PET-MAD-S 1.6 (machine-learned potential) predicts that Y₄BiTe₃ (space group P2/c) has an enthalpy of formation of -1.4 eV/atom.
DFT (r2SCAN) predicts that LaCrO₄ (space group C2/c) has an enthalpy of formation of -2.8 eV/atom.
DFT (r2SCAN) gives Ni₂CoAuSe₈ (space group C2/m) an enthalpy of formation of -0.2 eV/atom.
DFT (r2SCAN) gives Lu₃As₂Se (space group P3̄m1) an enthalpy of formation of -1.8 eV/atom.
DFT-PBEsol gives CsTaH₆ (space group R3̄) an enthalpy of formation of 0.5 eV/atom.
RPA@r2SCAN predicts that ZrCo₂As₂ (space group P3̄m1) has an enthalpy of formation of -0.5 eV/atom.
PET-OMat-S (machine-learned potential) predicts that TlGaSeTe (space group R3m) (remark: doubtful: it includes the strain energy of another functional's geometry) has an enthalpy of formation of -0.2 eV/atom.
In experiments on SiO2 (phase not stated), the formation enthalpy is -910.9 kJ/mol, or -3.147 eV/atom (298.15 K, solid). DFT (LDA) gives pyrite-type SiO₂ an enthalpy of formation of -2.7 eV/atom.
DFT-PBEsol gives Zr6CuAuAl4 (space group I4/mmm) an enthalpy of formation of -0.4 eV/atom.
vdW-DF3-opt2 gives SrAu₃Ga (space group I4mm) (remark: doubtful: it includes the strain energy of another functional's geometry) an enthalpy of formation of -0.5 eV/atom.
hybrid DFT (HSE06) gives Y4ZrN5 (space group I4/m) (remark: doubtful: it includes the strain energy of another functional's geometry) an enthalpy of formation of -1.9 eV/atom.
DFT (r2SCAN) predicts that MoCrPt6 (space group P4/mmm) has an enthalpy of formation of -0.3 eV/atom.